Calculated properties

formula; space group; theory; energy of mixing from Na2ZnGeO4 and Na2ZnSnO4 in the C2/m structure [meV/atom]
Na4Zn2SnGeO8; P-1; DFT-LDA; 6.152